Calculated properties

When monoclinic CrAsS4 (C2/m) (starting from the C2 structure) is calculated with CAM-B3LYP (remark: doubtful: it includes the strain energy of another functional's geometry), the energy relative to the C2/m (form 1) structure is -0.130 meV/atom.